DFT results

r2SCAN run on HfZrB4 in P6/mmm finished: formation energy = -1.07 eV/atom
r2SCAN run on Sn2GeTe3 in P3m1 finished: formation energy = -0.17 eV/atom